{"compound": "LiFe2Cl6", "space_group": "C2", "method": "r2SCAN+U+rVV10", "theoretical band gap [eV]": 1.36}
{"compound": "MgZrCu4", "space_group": "F-43m", "method": "r²SCAN", "theoretical band gap [eV]": 0.00}
{"compound": "Pt5ZnAl2", "space_group": "Cmmm", "method": "r²SCAN", "theoretical band gap [eV]": 0.00}
{"compound": "Na3WO4F", "space_group": "Pnma", "method": "r²SCAN", "theoretical band gap [eV]": 5.24}